orthorhombic intermetallic VPd5Pt6 (Cmmm, orthorhombic) by r2SCAN -> formation energy -0.22 eV/atom
Sc4MgZn5 (P4/mmm) by r2SCAN -> formation energy -0.35 eV/atom
trigonal FrCm(SO4)2 (P-3, trigonal) by r2SCAN -> formation energy -2.17 eV/atom
monoclinic iron(III) phosphate (FePO4) (P21/c, monoclinic) by r²SCAN+U -> formation energy -2.16 eV/atom [experimental value: FePO4 (heterosite, Pnma): formation enthalpy -299.6 kcal/mol]
RbFeF4 (Pbcm) by r²SCAN+U -> formation energy -2.84 eV/atom
trigonal ordered Hf0.5Zr1.5C (P-3m1, trigonal) by r2SCAN -> formation energy -0.70 eV/atom
orthorhombic magnesium manganese boride (MgMnB14) (Imma, orthorhombic) by r2SCAN -> formation energy -0.12 eV/atom
tetragonal yttrium cobalt germanide (YCoGe3) (I4mm, tetragonal) by r2SCAN -> formation energy -0.47 eV/atom
rhombohedral cobalt aluminum selenide (CoAl2Se4) (R-3m, rhombohedral) by r²SCAN+rVV10 -> formation energy -0.76 eV/atom
monoclinic CdReO4I (C2/m, monoclinic) by r2SCAN -> formation energy -1.49 eV/atom
trigonal HgMnSbI6 (P312, trigonal) by r²SCAN+U+rVV10 -> formation energy -0.41 eV/atom
monoclinic bismuth copper bromide (BiCu2Br6) (C2/m, monoclinic) by r²SCAN+rVV10 -> formation energy -0.55 eV/atom
orthorhombic intermetallic Ba2Pd2In (Fdd2, orthorhombic) by r2SCAN -> formation energy -0.65 eV/atom
LaIrAl4 (Cmcm) by r2SCAN -> formation energy -0.73 eV/atom
orthorhombic silver copper rhodium oxide (AgCuRhO4) (Imma, orthorhombic) by r²SCAN+U -> formation energy -0.68 eV/atom
rhombohedral intermetallic Sc2Pd6Al (R-3m, rhombohedral) by r2SCAN -> formation energy -0.78 eV/atom
orthorhombic yttrium gold aluminum silicide (Y2Au5Al8Si2) (Cmmm, orthorhombic) by r2SCAN -> formation energy -0.64 eV/atom
cubic intermetallic BaRhIn (P213, cubic) by r2SCAN -> formation energy -0.47 eV/atom
CsReCl6 (R-3) by r²SCAN+rVV10 -> formation energy -1.31 eV/atom
Mn4AlGe (Pmc21) by r2SCAN -> formation energy -0.17 eV/atom
tetragonal lanthanum manganese platinum arsenide (La2MnPt3As4) (P-4m2, tetragonal) by r2SCAN -> formation energy -1.01 eV/atom
rhombohedral cesium hexabromouranate(V) (CsUBr6) (R-3m, rhombohedral) by r²SCAN+U -> formation energy -1.59 eV/atom
Ca2Mg3Al (R-3m) by r2SCAN -> formation energy -0.16 eV/atom
TiNbRhIr (I-4m2) by r2SCAN -> formation energy -0.66 eV/atom